| formula | space group | case | method | remark | result |
|---|---|---|---|---|---|
| Ba2Ag | P31m, trigonal | neutral barium monovacancy (4-fold site), Ba-rich limit, 27-atom supercell | HSE06 | doubtful: it includes the strain energy of another functional's geometry | formation enthalpy 0.11 eV |
| γ-Ni2SiO4 | - | substitutional cadmium on the nickel site, 1-in-8 replacement | r2SCAN | - | net spin magnetisation per cell 14 Bohr magnetons; largest single-site spin moment (m_max) 1.689 Bohr magnetons |